{"compound": "Pt", "space_group": "Fm-3m", "method": "EAM (force field)", "compression modulus [GPa]": 281, "observed": "bulk modulus = 280 GPa (isothermal)"}
{"compound": "aluminum niobium nitride (Al3Nb3N8)", "space_group": "P-6", "system": "at 15 gigapascals", "method": "LDA", "calculated direct band gap [eV]": 1.195}